First-principles data

Crystal  Space group  Case  Theory  Energy of formation [eV per atom]
In0.622Al0.378As  No. 216  randomly mixed alloy  r2SCAN+rVV10  -0.44